First-principles data

| formula | space group | method | result |
|---|---|---|---|
| CrSnO4 | I41md | r²SCAN+U | ρ 6.01 g/cm3; decomposition energy ΔE_d (compound minus competing phases) 86 meV per atom |
| FeSbF8 | No. 12 | DFT (r2SCAN) | ρ 4.06 g/cm3; decomposition energy ΔE_d (compound minus competing phases) 78 meV per atom; cohesive energy E_c 3.83 eV/atom |
| Lu2O2(SO4) | No. 15 | DFT (r2SCAN) | ρ 7.87 g/cm3; decomposition energy ΔE_d (compound minus competing phases) -12 meV per atom; cohesive energy E_c 6.07 eV/atom |
| Cs3Fe2Cl9 | No. 164 | r²SCAN+U+rVV10 | ρ 3.58 g/cm3; decomposition energy ΔE_d (compound minus competing phases) 29 meV per atom |